DFT results

Zr2Cu2GeSiAs2 [P-4m2] by OFR2 (remark: doubtful: it includes the strain energy of another functional's geometry) -> energy of formation -0.65 eV per atom
VW$_{2}$NbC$_{4}$ [Cmm2] by HSE06 -> energy of formation -0.14 eV per atom
ZrTiNi6 [Cmmm] by PET-OMat-S (machine-learned potential) -> energy of formation -0.40 eV per atom
AlInCaCl$_{4}$F$_{2}$ [C2] by LDA -> energy of formation -2.39 eV per atom
2H-WSe$_{2}$ by rVV10 -> energy of formation -0.46 eV per atom [lab value: formation enthalpy -185.5 kJ/mol, or -0.6409 eV/atom (powder, 298.15 K, fluorine combustion calorimetry)]
CdRbK$_{3}$As$_{2}$ [R3m] by WC (remark: doubtful: it includes the strain energy of another functional's geometry) -> energy of formation -0.39 eV per atom
ordered Ca$_{2}$AuAs$_{0.5}$P$_{0.5}$ [P2/m] by r2SCAN+D3(BJ)-ATM -> energy of formation -1.05 eV per atom
CdAu$_{2}$GeTe$_{4}$ [I$\bar{4}$] by HSE06 -> energy of formation -0.20 eV per atom
V$_{3}$S$_{2}$Se$_{4}$ [P$\bar{3}$m1] by optB88-vdW (remark: doubtful: it includes the strain energy of another functional's geometry) -> energy of formation -0.92 eV per atom
KVI3 [P63/mmc] by PBEsol (remark: not the ground state) -> energy of formation -0.98 eV per atom
Mn$_{2}$MoSi [Fm$\bar{3}$m] by r2SCAN -> energy of formation -0.13 eV per atom
Mo$_{3}$Ti [Immm] by PET-MAD-S 1.6 (machine-learned potential) -> energy of formation -0.15 eV per atom
TaTi$_{2}$CN$_{2}$ [Imm2] by r2SCAN+rVV10 -> energy of formation -1.54 eV per atom
Pt$_{4}$Sc$_{2}$Mg$_{2}$B [I4/mmm] by HSE06 -> energy of formation -0.89 eV per atom
As1 Br2 Cd3 Cl1 [Pm] by PBEsol -> energy of formation -0.66 eV per atom
TiAgAl2 [P-6m2] by PBEsol -> energy of formation -0.24 eV per atom